DFT results

1. thermal ALD of Ru on Ru(0001) from Ru(chd)(CO)3, then O2, doses: 10 Pa for 2 s then 100 Pa for 10 s, with 5 s purges, chd: 1,3-cyclohexadiene: a mean-field microkinetic model on optB88-vdW//rev-vdW-DF2 (worse than guessing on published processes) (remark: this model missed its lab check; the model has no sink for the precursor's carbon, so any that stays limits growth; unlimited, CVD-like growth from an endless supply of gas, with solid C favoured) net GPC (Ru, 200 °C) 1900 atoms/nm², net GPC (Ru, 300 °C) 91000 atoms/nm², net GPC (Ru, 400 °C) 120000 atoms/nm²